According to hybrid DFT (HSE06), O5 V4 (I4/m) has a calculated lowest direct bandgap of 1.69 eV, a mass per unit volume of 5.24 g/cm3 and an E_hull (compound itself excluded from the hull) of 15 meV atom⁻¹. According to hybrid DFT (HSE06), Mn2GeO4 (I-42d) has a calculated lowest direct bandgap of 3.30 eV and a calculated energy gap including spin-orbit interaction of 3.21 eV. At the hybrid DFT (HSE06) level, cuspidine-type Nd₄Al₂O₉ (remark: 4f levels left out) shows a calculated lowest direct bandgap of 5.58 eV. At the hybrid DFT (HSE06) level, Au1 Sb1 Sr2 (Fm3̄m) shows a calculated lowest direct bandgap of 0.98 eV. According to r2SCAN+rVV10, O2 S1 Zn3 (P3) has a calculated lowest direct bandgap of 1.01 eV. According to hybrid DFT (HSE06), Fe1 O4 Os1 (P2/c) has a calculated lowest direct bandgap of 1.64 eV. According to r2SCAN+rVV10, O1 Se3 Zr2 (P2₁/m) has a calculated lowest direct bandgap of 0.45 eV. At the hybrid DFT (HSE06) level, Al1 La3 Ni1 Se7 (P6₃) shows a calculated lowest direct bandgap of 2.53 eV.